First-principles data

Within r²SCAN+rVV10 on rev-vdW-DF2 geometries, an ordered monolayer of the amine C4H11N (R-NH2 → RNH2*, R = butyl) on bare Co(0001) (3.81 molecules per nm², 1 per cell) (remark: not checked against measurements; uncertain by about 0.2 μB) is found to have a change in the ferromagnetic slab's spin moment on coating of -0.1 μB per molecule.